Relaxed structures from a DFT study of these cases:
- an O vacancy with added H near the interface of amorphous La2O3 on amorphous SiO2
- an O vacancy near the interface of amorphous La2O3 on amorphous SiO2

They can include metastable forms and reference structures, such as a clean host or a free molecule. Learned potentials proposed many of the starting structures, and made any amorphous part.

A periodic cell (HLa36O123Si35, charge +3), relaxed in r2SCAN:
195
Lattice="11 0 0 0 11 0 0 0 26.0342" pbc="T T T"
Si 1.486 3.811 0.05
O 4.699 5.739 0.124
O 5.71 8.127 0.232
O 0.925 8.097 0.333
La 1.351 0.778 0.475
O 7.417 10.875 0.473
O 9.962 0.422 0.827
La 8.739 2.911 0.75
La 10.51 6.143 0.759
O 2.799 3.229 0.872
O 0.164 3.412 0.907
O 3.06 10.408 1.101
La 2.934 7.146 1.275
O 6.142 3.207 1.506
O 8.868 4.929 2.187
La 7.233 9.042 2.226
O 5.447 10.652 2.398
O 1.143 6.045 2.482
La 6.494 5.312 2.609
O 8.655 2.052 2.904
O 4.149 5.845 2.937
O 9.459 8.419 2.863
O 1.278 0.727 3.051
La 10.023 0.023 3.309
La 2.708 4.042 3.281
O 2.751 8.372 3.381
La 3.294 10.687 3.448
La 6.485 1.539 3.502
O 6.543 7.446 3.781
La 0.432 7.571 4.052
O 7.838 10.438 4.219
La 9.497 3.971 4.312
O 3.808 2.274 4.385
O 6.888 3.993 4.44
La 4.193 7.25 4.844
O 0.952 3.973 4.854
O 10.192 1.697 5.114
O 10.534 9.521 5.279
H 6.037 9.701 5.345
La 8.358 8.29 5.373
O 9.592 6.18 5.517
La 1.467 1.759 5.639
O 3.715 5.12 5.665
O 6.523 1.399 5.942
O 1.872 7.46 6.011
O 5.692 9.106 6.035
O 2.779 10.74 6.006
La 5.357 3.498 6.171
La 8.702 0.893 6.504
La 1.596 5.263 6.85
La 1.175 9.464 7.079
O 8.819 3.128 7.485
O 1.558 2.885 7.676
La 4.697 10.614 7.692
O 8.773 8.227 7.771
O 10.621 0.264 7.926
La 8.772 5.785 7.896
O 6.293 4.997 8.057
O 4.972 1.981 8.295
O 10.934 5.432 8.583
O 2.853 9.668 8.666
O 2.912 5.396 8.913
La 10.576 2.794 9.11
La 7.048 2.974 9.205
La 4.853 6.738 9.23
La 3.164 2.943 9.419
La 9.485 9.81 9.399
O 5.574 9.054 9.461
O 8.8 1.328 9.985
O 8.573 4.569 10.087
La 1.194 6.038 10.528
O 0.194 8.773 10.611
O 1.102 3.686 10.712
O 2.5 1.2 10.88
La 2.574 9.817 10.949
O 3.263 7.336 11.133
O 6.121 6.569 11.152
O 6.526 2.507 11.522
O 4.122 3.849 11.521
O 8.497 9.839 11.517
La 6.338 8.891 11.647
La 8.02 5.337 12.159
La 8.494 1.192 12.265
O 4.752 10.534 12.332
Si 5.356 3.212 12.39
La 1.954 2.608 12.601
O 10.613 6.293 12.653
La 4.232 6.134 12.896
La 10.209 8.77 12.871
O 10.997 1.464 13.037
O 1.901 5.112 13.144
O 5.96 4.466 13.207
O 1.489 9.673 13.156
O 4.594 2.07 13.312
O 8.846 3.376 13.251
O 8.116 7.587 13.349
Si 4.712 0.461 13.642
Si 0.542 5.666 13.837
O 5.625 7.78 13.879
O 9.479 10.736 14.076
O 3.317 0.216 14.438
O 6.092 0.287 14.518
Si 10.592 0.824 14.494
Si 7.072 7.764 14.601
Si 2.038 10.214 14.57
Si 9.447 3.526 14.744
O 10.752 4.518 14.675
O 0.933 6.89 14.892
O 0.87 0.138 15.255
O 9.945 2.088 15.325
O 3.489 6.358 15.43
O 2.508 8.921 15.435
O 7.367 9.159 15.377
O 8.258 4.14 15.665
O 7.341 6.595 15.688
Si 2.203 7.379 15.784
Si 6.678 10.529 15.862
O 5.609 4.747 16.171
Si 7.2 5.146 16.372
Si 4.2 5.394 16.611
O 7.757 0.427 16.666
O 5.412 10.232 16.826
O 3.07 4.282 16.931
O 2.053 7.3 17.39
O 0.942 2.873 17.736
O 4.451 6.378 17.866
Si 8.247 1.148 18.031
O 7.578 5.165 17.955
O 9.858 1.323 18.115
O 7.533 2.594 18.172
Si 2.355 3.518 18.173
Si 3.318 7.41 18.427
Si 5.173 9.868 18.383
O 3.902 8.893 18.495
O 3.398 2.375 18.626
Si 10.726 2.533 18.762
O 9.733 3.814 18.928
Si 8.113 3.94 18.877
O 6.524 9.15 18.971
O 4.833 0.218 19.211
O 7.829 0.336 19.357
O 1.961 4.535 19.381
Si 3.766 1.286 19.758
O 2.878 6.927 19.878
Si 7.583 9.878 19.969
O 2.43 0.509 20.242
O 0.362 2.151 20.217
O 9.03 9.181 20.226
O 7.564 4.068 20.394
Si 2.513 5.504 20.545
O 4.409 2.122 21.001
Si 1.1 0.969 21.054
O 3.838 4.778 21.114
O 0.339 8.178 21.193
O 0.038 10.77 21.151
Si 10.254 9.375 21.293
O 6.776 10.018 21.366
O 1.497 5.902 21.757
Si 4.398 3.481 21.868
Si 7.436 3.81 21.97
Si 1.342 7.458 22.238
O 2.868 8.079 22.273
O 8.032 2.364 22.449
O 5.87 3.817 22.419
O 1.642 1.464 22.512
O 8.131 5.013 22.787
O 9.573 9.356 22.758
Si 6.347 9.988 22.884
O 3.514 3.248 23.222
O 4.795 9.621 23.21
Si 3.873 8.303 23.492
O 6.482 0.454 23.566
Si 2.482 2.076 23.749
O 7.208 8.896 23.718
Si 7.616 1.613 23.829
O 0.815 7.733 23.75
O 4.871 7.09 23.868
Si 8.8 8.638 23.947
O 9.095 7.069 24.105
Si 8.351 5.627 24.255
O 8.901 0.873 24.523
O 1.403 2.829 24.733
O 3.405 1.201 24.764
O 0.948 10.287 24.806
O 7.016 2.634 24.905
O 3.025 8.613 24.867
Si 1.314 8.76 24.948
O 6.94 5.95 25.031
O 9.236 4.759 25.251
Si 5.586 6.806 25.318
O 9.189 9.299 25.379
La 4.929 3.464 25.633
O 1.591 5.38 25.821
Si 8.877 10.844 25.816
La 4.899 10.52 25.962

A periodic cell (HLa36O123Si35, charge +2, net moment 1 μB), relaxed in r2SCAN:
195
Lattice="11 0 0 0 11 0 0 0 26.0342" pbc="T T T"
Si 1.45 3.821 0.044
O 4.584 5.795 0.046
O 5.682 8.14 0.229
O 0.893 8.126 0.282
La 1.336 0.764 0.467
O 7.402 10.881 0.474
O 9.945 0.455 0.821
La 8.716 2.954 0.767
La 10.487 6.186 0.751
O 2.776 3.253 0.856
O 0.138 3.406 0.905
O 3.027 10.324 1.051
La 2.894 7.229 1.282
O 6.146 3.337 1.525
O 8.87 4.972 2.196
La 7.189 9.105 2.315
O 5.404 10.737 2.329
O 1.106 6.091 2.465
La 6.52 5.42 2.685
O 9.411 8.442 2.846
O 8.631 2.108 2.913
O 4.156 5.9 2.897
O 1.258 0.699 2.974
La 10.001 0.052 3.309
La 2.703 4.096 3.264
O 2.686 8.389 3.385
La 3.274 10.688 3.409
La 6.417 1.617 3.466
O 6.459 7.583 3.955
La 0.321 7.548 4.089
O 7.821 10.501 4.176
O 3.746 2.274 4.289
La 9.512 3.975 4.301
O 6.874 4.109 4.464
O 0.929 4.001 4.83
La 4.076 7.235 4.863
O 10.261 1.697 5.059
O 10.439 9.498 5.335
O 9.564 6.241 5.482
La 8.31 8.368 5.497
La 1.502 1.771 5.582
O 3.648 5.088 5.578
O 6.462 1.555 5.8
O 2.844 10.688 5.888
O 1.816 7.448 6.025
La 5.353 3.554 6.207
La 8.611 0.928 6.439
La 1.576 5.243 6.858
La 1.243 9.529 7.046
O 8.798 3.091 7.518
O 1.634 2.852 7.628
O 7.348 10.186 7.586
La 4.83 10.59 7.731
O 10.641 0.307 7.904
La 8.738 5.688 7.921
H 7.46 9.257 7.896
O 8.711 7.999 7.974
O 6.244 4.864 8.116
O 5.026 1.903 8.312
O 10.932 5.31 8.578
O 2.822 9.926 8.647
O 2.92 5.342 8.886
La 10.626 2.707 9.057
La 4.857 6.669 9.219
La 7.075 2.885 9.26
La 3.195 2.875 9.412
La 9.509 9.851 9.357
O 5.325 9.039 9.628
O 8.909 1.341 10.068
O 8.531 4.556 10.121
La 1.192 5.971 10.515
O 0.241 8.752 10.598
O 1.142 3.619 10.696
O 2.577 1.173 10.922
La 2.701 9.773 10.91
O 3.222 7.239 11.126
O 6.136 6.562 11.181
O 4.169 3.81 11.51
O 8.539 9.828 11.491
O 6.547 2.424 11.57
La 6.375 8.871 11.662
La 8.041 5.332 12.171
La 8.544 1.162 12.302
Si 5.383 3.173 12.405
O 4.793 10.51 12.377
La 1.985 2.564 12.598
O 10.634 6.249 12.652
La 10.284 8.753 12.8
La 4.26 6.102 12.87
O 0.025 1.437 13.064
O 1.923 5.064 13.148
O 1.555 9.683 13.14
O 5.987 4.432 13.214
O 4.604 2.057 13.346
O 8.874 3.364 13.271
O 8.165 7.603 13.359
Si 4.745 0.449 13.671
Si 0.567 5.626 13.835
O 5.663 7.753 13.885
O 9.529 10.683 14.097
O 3.368 0.193 14.493
O 6.138 0.292 14.536
Si 10.628 0.784 14.513
Si 7.113 7.754 14.601
Si 2.082 10.195 14.568
O 10.781 4.493 14.7
Si 9.479 3.496 14.758
O 0.963 6.859 14.879
O 0.914 0.109 15.272
O 9.968 2.051 15.339
O 3.518 6.33 15.421
O 2.539 8.889 15.426
O 7.372 9.136 15.415
O 8.295 4.104 15.696
O 7.389 6.567 15.673
Si 2.231 7.349 15.766
Si 6.703 10.521 15.874
O 5.644 4.728 16.174
Si 7.235 5.128 16.369
Si 4.231 5.373 16.601
O 7.785 0.418 16.679
O 5.427 10.255 16.835
O 3.104 4.259 16.929
O 2.075 7.27 17.374
O 0.955 2.861 17.731
O 4.477 6.362 17.856
Si 8.26 1.151 18.039
O 7.6 5.171 17.958
O 9.871 1.318 18.136
O 7.551 2.599 18.179
Si 2.368 3.509 18.166
Si 3.339 7.393 18.408
Si 5.176 9.866 18.381
O 3.913 8.88 18.473
O 3.4 2.365 18.642
Si 10.742 2.534 18.764
O 9.753 3.817 18.926
Si 8.132 3.947 18.879
O 6.527 9.149 18.97
O 4.825 0.202 19.228
O 7.82 0.347 19.363
O 1.959 4.54 19.357
Si 3.759 1.272 19.773
O 2.901 6.917 19.862
Si 7.583 9.884 19.964
O 2.421 0.493 20.248
O 0.377 2.16 20.221
O 9.034 9.191 20.201
O 7.586 4.083 20.396
Si 2.511 5.501 20.526
O 4.399 2.106 21.018
Si 1.098 0.971 21.064
O 3.82 4.758 21.104
O 0.336 8.193 21.154
O 0.021 10.784 21.163
Si 10.246 9.381 21.281
O 6.786 10.022 21.362
O 1.486 5.912 21.724
Si 4.387 3.474 21.874
Si 7.431 3.835 21.971
Si 1.336 7.47 22.203
O 2.859 8.093 22.23
O 5.862 3.828 22.397
O 1.648 1.473 22.512
O 8.034 2.401 22.465
O 9.548 9.337 22.734
O 8.1 5.053 22.788
Si 6.328 10.027 22.872
O 3.51 3.255 23.23
O 4.769 9.663 23.158
Si 3.862 8.335 23.448
O 6.452 0.501 23.534
O 0.797 7.747 23.706
O 7.184 8.958 23.737
Si 7.592 1.644 23.837
Si 2.474 2.086 23.761
O 4.89 7.147 23.818
Si 8.773 8.668 23.952
O 9.036 7.096 24.13
Si 8.302 5.649 24.269
O 8.871 0.889 24.519
O 1.381 2.836 24.724
O 0.934 10.308 24.748
O 3.39 1.207 24.774
O 3.005 8.623 24.815
O 6.983 2.653 24.917
Si 1.297 8.782 24.901
O 6.878 5.942 25.035
O 9.197 4.783 25.252
Si 5.537 6.837 25.298
O 9.197 9.334 25.365
La 4.91 3.528 25.672
O 1.529 5.388 25.803
Si 8.858 10.866 25.82
La 4.89 10.527 25.954

A periodic cell (HLa36O123Si35, charge +1), relaxed in r2SCAN:
195
Lattice="11 0 0 0 11 0 0 0 26.0342" pbc="T T T"
Si 1.371 3.865 0.045
O 5.644 8.112 0.212
O 0.881 8.177 0.283
La 1.279 0.81 0.441
O 7.361 10.842 0.477
O 9.906 0.413 0.835
La 8.715 2.96 0.797
O 2.731 3.34 0.839
O 0.114 3.275 0.886
La 10.332 6.372 0.877
O 2.981 10.386 1.027
La 2.824 7.135 1.262
O 6.083 3.285 1.537
O 8.818 4.917 2.232
La 7.175 9.037 2.308
O 5.363 10.659 2.332
O 1.026 6.089 2.473
O 9.418 8.206 2.635
La 6.479 5.354 2.719
O 1.206 0.716 2.905
O 8.588 2.048 2.929
O 4.109 5.85 2.881
La 9.993 0.045 3.311
La 2.667 4.051 3.277
O 2.655 8.345 3.359
La 3.192 10.669 3.39
La 6.365 1.552 3.456
O 6.42 7.502 3.934
La 0.347 7.54 4.136
O 7.805 10.384 4.142
O 3.716 2.235 4.26
La 9.482 3.936 4.352
O 6.859 4.044 4.487
O 0.904 4.035 4.847
La 4.066 7.223 4.861
O 10.275 1.689 5.036
O 10.374 9.415 5.267
O 9.512 6.182 5.51
La 8.269 8.23 5.514
La 1.478 1.771 5.627
O 3.658 5.072 5.595
O 6.386 1.441 5.769
O 2.573 10.671 5.757
O 1.834 7.445 6.056
La 5.346 3.511 6.232
La 8.583 0.862 6.401
H 5.387 8.235 6.787
La 1.571 5.247 6.875
La 1.207 9.521 7.131
O 8.807 3.053 7.454
O 1.603 2.88 7.668
O 8.586 8.06 7.827
O 10.566 0.224 7.865
La 8.685 5.654 7.948
La 5.081 10.584 7.888
O 6.28 4.869 8.065
O 7.377 0.176 8.326
O 4.965 1.973 8.289
O 10.926 5.381 8.591
O 2.906 9.949 8.628
O 2.949 5.4 8.879
La 10.614 2.795 9.124
La 7.129 2.607 9.191
La 4.919 6.692 9.159
La 9.208 9.961 9.296
La 3.19 2.92 9.421
O 5.409 9.026 9.657
O 8.584 4.452 10.07
O 9.116 1.403 10.272
La 1.209 6.071 10.504
O 0.294 8.68 10.62
O 1.156 3.692 10.72
O 2.565 1.2 10.922
La 2.654 9.794 10.889
O 6.177 6.545 11.142
O 3.276 7.278 11.133
O 6.552 2.395 11.539
O 4.178 3.817 11.524
O 8.502 9.84 11.548
La 6.368 8.856 11.714
La 8.064 5.287 12.09
La 8.566 1.165 12.397
Si 5.408 3.163 12.383
O 4.771 10.505 12.382
La 1.994 2.598 12.596
O 10.66 6.242 12.648
La 4.283 6.085 12.839
La 10.3 8.757 12.755
O 0.069 1.468 13.136
O 6.031 4.417 13.186
O 1.96 5.085 13.179
O 1.553 9.721 13.16
O 4.627 2.06 13.342
O 8.891 3.392 13.305
O 8.187 7.557 13.361
Si 4.747 0.453 13.667
Si 0.589 5.637 13.838
O 5.686 7.711 13.908
O 9.585 10.679 14.142
O 3.386 0.21 14.516
O 6.148 0.286 14.526
Si 10.666 0.793 14.565
Si 7.146 7.728 14.603
Si 2.096 10.215 14.585
O 10.814 4.503 14.72
Si 9.506 3.516 14.785
O 0.972 6.878 14.881
O 0.95 0.123 15.333
O 9.974 2.064 15.374
O 3.533 6.338 15.417
O 2.569 8.899 15.424
O 7.394 9.136 15.389
O 8.328 4.121 15.736
O 7.421 6.588 15.725
Si 2.247 7.361 15.754
Si 6.72 10.513 15.857
O 5.664 4.742 16.176
Si 7.255 5.14 16.391
Si 4.248 5.389 16.595
O 7.796 0.419 16.664
O 5.453 10.243 16.832
O 3.123 4.272 16.932
O 2.085 7.279 17.365
O 0.964 2.873 17.723
O 4.489 6.378 17.853
Si 8.27 1.155 18.021
O 7.596 5.174 17.988
O 9.881 1.319 18.13
O 7.562 2.603 18.17
Si 2.376 3.523 18.161
Si 3.345 7.404 18.398
Si 5.183 9.873 18.377
O 3.914 8.894 18.467
O 3.4 2.374 18.639
Si 10.752 2.537 18.754
O 9.764 3.82 18.919
Si 8.142 3.942 18.887
O 6.521 9.155 18.992
O 4.827 0.216 19.212
O 7.822 0.355 19.343
O 1.962 4.551 19.354
Si 3.765 1.283 19.77
O 2.904 6.931 19.852
Si 7.578 9.907 19.972
O 0.385 2.161 20.209
O 9.025 9.209 20.209
O 2.432 0.503 20.255
O 7.613 4.061 20.41
Si 2.519 5.517 20.52
O 4.412 2.122 21.006
Si 1.104 0.981 21.066
O 3.839 4.777 21.08
O 0.31 8.189 21.155
O 0.033 10.787 21.162
Si 10.239 9.394 21.29
O 6.785 10.085 21.367
O 1.493 5.923 21.718
Si 4.397 3.493 21.861
Si 7.447 3.81 21.986
Si 1.32 7.478 22.205
O 2.834 8.12 22.211
O 5.872 3.838 22.387
O 1.642 1.503 22.508
O 8.021 2.361 22.467
O 9.535 9.364 22.738
O 8.139 4.998 22.819
Si 6.303 10.057 22.872
O 4.744 9.684 23.123
O 3.503 3.29 23.202
Si 3.841 8.36 23.43
O 6.412 0.518 23.561
O 0.788 7.758 23.706
O 7.16 8.976 23.717
Si 2.457 2.14 23.756
O 4.865 7.166 23.782
Si 7.577 1.638 23.859
Si 8.745 8.672 23.936
O 9.001 7.1 24.072
Si 8.293 5.649 24.286
O 8.842 0.857 24.53
O 1.363 2.916 24.688
O 0.911 10.33 24.709
O 3.371 1.271 24.775
O 2.992 8.649 24.8
O 6.995 2.676 24.922
Si 1.282 8.81 24.896
O 6.843 5.946 24.996
O 9.172 4.85 25.334
Si 5.495 6.824 25.265
O 9.164 9.306 25.364
La 4.874 3.493 25.682
Si 8.819 10.837 25.834
O 1.372 5.438 25.853
O 4.523 5.77 26.006
La 4.851 10.501 25.976

A periodic cell (HLa36O123Si35, charge +3), relaxed in r2SCAN:
195
Lattice="11 0 0 0 11 0 0 0 26.0342" pbc="T T T"
Si 1.466 3.815 0.043
O 4.619 5.789 0.095
O 0.896 8.119 0.298
O 5.696 8.137 0.269
La 1.344 0.76 0.446
O 7.414 10.846 0.524
La 8.722 2.943 0.742
La 10.505 6.157 0.716
O 9.958 0.446 0.825
O 2.785 3.24 0.86
O 0.143 3.435 0.905
O 3.054 10.353 1.058
La 2.9 7.209 1.264
O 6.131 3.359 1.549
O 8.86 4.994 2.169
La 7.169 9.114 2.408
O 5.424 10.741 2.387
O 1.115 6.081 2.472
La 6.541 5.407 2.673
O 8.635 2.121 2.889
O 4.176 5.92 2.931
O 9.39 8.482 2.95
O 1.261 0.74 2.999
La 10.003 0.079 3.302
La 2.733 4.055 3.255
O 2.711 8.386 3.378
La 3.276 10.719 3.398
La 6.425 1.642 3.483
La 0.379 7.574 4.072
O 6.445 7.626 4.129
O 7.858 10.563 4.25
O 3.77 2.258 4.269
La 9.559 3.997 4.261
O 6.906 4.079 4.46
O 0.978 3.938 4.825
La 4.091 7.231 4.822
O 10.201 1.722 5.088
O 10.59 9.552 5.323
O 9.682 6.193 5.465
La 8.465 8.421 5.549
La 1.449 1.739 5.586
O 3.674 5.101 5.596
O 6.347 1.487 5.875
O 2.952 10.677 5.919
O 1.88 7.465 6.056
La 5.384 3.608 6.218
La 8.567 0.94 6.461
La 1.579 5.228 6.843
La 1.288 9.502 7.109
O 7.24 10.039 7.401
O 8.77 3.095 7.536
La 4.827 10.843 7.519
O 1.626 2.826 7.622
O 10.641 0.294 7.911
La 8.817 5.705 7.901
O 9.086 8 7.856
O 6.273 4.983 8.046
H 6.94 9.398 8.103
O 5.006 2.003 8.312
O 10.956 5.244 8.579
O 3.022 9.857 8.631
O 2.9 5.332 8.888
La 10.623 2.676 9.065
La 7.082 2.979 9.293
La 4.884 6.651 9.274
O 5.828 8.822 9.348
La 9.449 9.817 9.313
La 3.155 2.904 9.44
O 8.836 1.367 10.039
O 8.51 4.632 10.129
La 1.199 5.962 10.515
O 0.252 8.839 10.552
O 1.116 3.634 10.713
O 2.488 1.186 10.914
La 2.555 9.818 10.909
O 3.257 7.308 11.096
O 6.097 6.511 11.233
O 4.146 3.828 11.513
O 8.517 9.824 11.478
O 6.545 2.486 11.578
La 6.383 8.845 11.62
La 8.016 5.325 12.224
La 8.508 1.156 12.295
O 4.804 10.519 12.277
Si 5.356 3.193 12.419
La 1.952 2.586 12.628
O 10.612 6.276 12.651
La 10.239 8.764 12.801
La 4.239 6.134 12.902
O 0.006 1.424 13.041
O 1.903 5.098 13.116
O 1.508 9.63 13.143
O 4.583 2.036 13.312
O 8.854 3.343 13.27
O 5.937 4.44 13.259
O 8.119 7.622 13.332
Si 4.738 0.421 13.605
Si 0.549 5.643 13.827
O 5.633 7.786 13.887
O 9.512 10.681 14.088
O 3.356 0.145 14.407
O 6.118 0.251 14.488
Si 10.617 0.779 14.5
Si 7.085 7.767 14.599
Si 2.063 10.168 14.555
O 10.779 4.476 14.66
Si 9.471 3.487 14.755
O 0.945 6.849 14.894
O 0.913 0.111 15.246
O 9.971 2.046 15.33
O 3.504 6.324 15.432
O 2.523 8.879 15.429
O 7.368 9.135 15.424
O 7.375 6.556 15.637
O 8.295 4.11 15.688
Si 2.214 7.34 15.782
Si 6.682 10.523 15.859
O 5.637 4.727 16.184
Si 7.228 5.128 16.367
Si 4.222 5.366 16.614
O 7.755 0.441 16.652
O 5.41 10.257 16.824
O 3.094 4.25 16.93
O 2.061 7.266 17.388
O 0.943 2.861 17.729
O 4.464 6.356 17.867
Si 8.242 1.154 18.024
O 7.601 5.174 17.953
O 9.854 1.321 18.117
O 7.535 2.603 18.174
Si 2.357 3.503 18.17
Si 3.329 7.391 18.419
Si 5.167 9.865 18.374
O 3.905 8.878 18.468
O 3.388 2.36 18.645
Si 10.729 2.528 18.759
O 9.741 3.812 18.931
Si 8.122 3.945 18.878
O 6.518 9.146 18.963
O 4.821 0.2 19.223
O 7.812 0.338 19.344
O 1.955 4.537 19.361
Si 3.753 1.266 19.773
O 2.893 6.918 19.875
Si 7.577 9.879 19.956
O 0.367 2.148 20.213
O 9.028 9.187 20.205
O 2.419 0.486 20.253
O 7.57 4.071 20.397
Si 2.506 5.497 20.531
O 4.393 2.101 21.02
Si 1.091 0.965 21.059
O 3.819 4.757 21.108
O 0.335 8.186 21.168
O 0.018 10.776 21.165
Si 10.242 9.374 21.282
O 6.782 10.016 21.36
O 1.483 5.901 21.735
Si 4.383 3.469 21.872
Si 7.422 3.83 21.973
Si 1.334 7.457 22.213
O 2.862 8.073 22.253
O 5.855 3.816 22.412
O 1.638 1.471 22.512
O 8.028 2.4 22.486
O 9.548 9.334 22.739
O 8.084 5.056 22.785
Si 6.331 10.008 22.871
O 3.506 3.252 23.234
O 4.775 9.644 23.181
O 6.453 0.479 23.546
Si 3.866 8.317 23.469
O 0.797 7.731 23.722
O 7.188 8.941 23.742
Si 7.584 1.63 23.846
Si 2.474 2.077 23.753
O 4.893 7.133 23.859
Si 8.779 8.659 23.954
O 9.049 7.087 24.138
Si 8.307 5.644 24.263
O 8.856 0.885 24.551
O 1.385 2.824 24.733
O 3.39 1.197 24.768
O 3.007 8.61 24.838
O 0.938 10.296 24.758
O 6.963 2.626 24.938
Si 1.298 8.768 24.909
O 6.897 5.939 25.058
O 9.207 4.761 25.231
Si 5.56 6.836 25.33
O 9.204 9.322 25.37
La 4.908 3.531 25.65
O 1.569 5.383 25.803
Si 8.859 10.846 25.84
La 4.914 10.521 25.947

A periodic cell (HLa36O123Si35, charge +1), relaxed in r2SCAN:
195
Lattice="11 0 0 0 11 0 0 0 26.0342" pbc="T T T"
Si 1.431 3.832 0.034
O 4.646 5.728 0.03
O 5.679 8.106 0.221
O 0.91 8.113 0.333
La 1.318 0.81 0.493
O 7.386 10.854 0.45
La 8.706 2.933 0.738
O 9.935 0.426 0.802
O 2.753 3.26 0.847
La 10.434 6.199 0.798
O 0.123 3.377 0.875
O 3.004 10.433 1.085
La 2.888 7.048 1.282
O 6.152 3.24 1.47
O 8.83 4.939 2.154
La 7.185 9.041 2.295
O 5.399 10.647 2.337
O 1.067 5.993 2.467
La 6.475 5.338 2.642
O 8.622 2.073 2.847
O 9.418 8.337 2.787
O 4.115 5.747 2.885
O 1.246 0.776 3.024
La 9.978 0.045 3.296
La 2.687 3.897 3.341
O 2.717 8.32 3.339
La 6.387 1.558 3.445
La 3.246 10.695 3.467
O 6.455 7.47 3.835
La 0.399 7.568 4.022
O 3.996 2.176 4.114
O 7.851 10.407 4.205
La 9.469 3.941 4.288
O 6.903 4.053 4.445
La 4.102 7.148 4.843
O 0.897 3.837 4.899
O 10.073 1.67 5.061
O 10.573 9.51 5.211
La 8.366 8.271 5.42
O 9.568 6.17 5.479
O 3.621 4.964 5.56
O 6.427 1.491 5.799
La 1.216 1.611 5.804
O 2.711 10.682 5.897
O 1.843 7.377 5.965
La 5.384 3.518 6.196
La 8.505 0.886 6.498
La 1.552 5.192 6.822
La 1.181 9.382 7.053
O 8.728 3.105 7.509
O 1.572 2.874 7.705
O 10.682 0.376 7.763
O 9.067 8.138 7.807
La 4.739 10.579 7.789
La 8.738 5.783 7.907
H 7.209 9.44 8.02
O 7.329 10.406 8.128
O 6.203 4.842 8.181
O 4.996 1.952 8.282
O 10.901 5.344 8.555
O 2.696 9.993 8.654
O 2.895 5.379 8.868
La 10.572 2.838 9.11
La 7.05 2.897 9.248
La 4.846 6.648 9.179
La 9.575 9.916 9.339
La 3.188 2.914 9.416
O 5.091 9.112 9.752
O 8.984 1.382 10.108
O 8.574 4.575 10.097
La 1.182 6.048 10.501
O 0.258 8.677 10.622
O 1.143 3.674 10.723
O 2.627 1.209 10.947
La 2.779 9.78 10.904
O 6.185 6.61 11.14
O 3.196 7.225 11.155
O 4.186 3.836 11.525
O 8.574 9.84 11.481
O 6.563 2.447 11.577
La 6.391 8.907 11.626
La 8.061 5.357 12.141
La 8.56 1.173 12.303
Si 5.405 3.202 12.413
O 4.845 10.548 12.408
La 2.001 2.59 12.598
O 10.661 6.255 12.662
La 10.313 8.762 12.788
La 4.267 6.12 12.854
O 0.033 1.466 13.07
O 1.584 9.721 13.141
O 6.017 4.468 13.207
O 1.952 5.071 13.206
O 8.891 3.393 13.265
O 4.634 2.097 13.374
O 8.195 7.604 13.361
Si 4.775 0.489 13.694
Si 0.585 5.641 13.853
O 5.682 7.779 13.856
O 9.551 10.697 14.107
O 3.396 0.222 14.512
Si 10.64 0.809 14.514
O 6.163 0.341 14.569
Si 7.126 7.767 14.58
Si 2.102 10.233 14.569
O 10.781 4.523 14.726
Si 9.484 3.519 14.755
O 0.969 6.886 14.893
O 0.936 0.152 15.275
O 9.967 2.073 15.342
O 3.534 6.374 15.43
O 2.543 8.927 15.44
O 7.383 9.148 15.401
O 8.289 4.117 15.691
O 7.375 6.587 15.672
Si 2.239 7.385 15.769
Si 6.719 10.527 15.877
O 5.637 4.744 16.178
Si 7.231 5.144 16.358
Si 4.231 5.404 16.602
O 7.803 0.393 16.712
O 5.432 10.249 16.825
O 3.092 4.298 16.928
O 2.082 7.3 17.38
O 0.957 2.885 17.735
O 7.597 5.177 17.95
O 4.478 6.378 17.87
Si 8.273 1.151 18.055
O 9.884 1.325 18.148
O 7.56 2.599 18.166
Si 2.369 3.537 18.164
Si 3.341 7.412 18.417
Si 5.186 9.881 18.374
O 3.924 8.896 18.492
O 3.407 2.39 18.62
Si 10.747 2.55 18.768
O 9.751 3.829 18.925
Si 8.129 3.951 18.867
O 6.544 9.173 18.957
O 4.837 0.228 19.205
O 7.837 0.367 19.395
O 1.964 4.556 19.368
Si 3.768 1.296 19.75
O 2.893 6.94 19.87
Si 7.586 9.896 19.973
O 2.431 0.517 20.224
O 0.384 2.178 20.224
O 9.035 9.195 20.207
O 7.574 4.074 20.38
Si 2.514 5.522 20.538
O 4.407 2.131 20.992
Si 1.109 0.98 21.052
O 3.834 4.786 21.1
O 0.041 10.783 21.126
O 0.323 8.188 21.188
Si 10.249 9.393 21.286
O 6.765 10.008 21.358
O 1.49 5.921 21.741
Si 4.393 3.491 21.862
Si 7.438 3.814 21.957
Si 1.327 7.473 22.242
O 2.848 8.099 22.255
O 8.032 2.367 22.426
O 5.87 3.829 22.386
O 1.652 1.463 22.505
O 9.548 9.395 22.735
O 8.132 5.018 22.764
Si 6.318 10.016 22.875
O 3.5 3.263 23.201
O 4.764 9.649 23.168
O 6.443 0.494 23.517
Si 3.856 8.329 23.475
O 0.801 7.753 23.747
O 7.187 8.943 23.718
Si 7.596 1.625 23.812
Si 2.471 2.095 23.753
O 4.871 7.124 23.82
Si 8.779 8.666 23.927
O 9.066 7.095 24.023
Si 8.339 5.652 24.23
O 8.863 0.856 24.498
O 1.378 2.858 24.699
O 3.397 1.231 24.764
O 0.942 10.304 24.788
O 7 2.662 24.867
O 3.015 8.62 24.852
O 6.924 5.977 24.987
Si 1.305 8.78 24.957
O 9.23 4.805 25.231
Si 5.558 6.809 25.283
O 9.188 9.3 25.357
La 4.896 3.445 25.664
O 1.507 5.399 25.798
Si 8.846 10.839 25.808
La 4.861 10.491 26.002
